compound	case	method	remark	result
silver at the (20-21)[1-210] symmetric tilt grain boundary in hcp ruthenium	one solute atom per 0.72 nm²	DFT-r2SCAN	this method missed its lab check	lowest segregation energy, referenced to a substitutional site in bulk Ru (negative values favour segregation) -1.02 eV
Ge at the Ru(0001)/Si-terminated 3C-SiC(111) coincidence interface	substituting for Ru 1.2 Å from the interface plane, one solute atom per 0.76 nm², matched at 4:3 surface cells, rotated by 30°, SiC strained by 1.4% and 1.4%	DFT-r2SCAN	not checked against measurements; an idealized interface, with no sites tried inside the SiC	impurity segregation energy with respect to the substitutional position in bulk Ru (negative = attractive) -0.54 eV